DFT results

- monoclinic zirconium oxide, nitrogen–calcium defect pair (NO–CaZr), charge +1, at a 3-fold site of O, C1 symmetry: DFT (r2SCAN) N–O bond length at the defect 1.255 Å, total spin magnetic moment 2 Bohr magnetons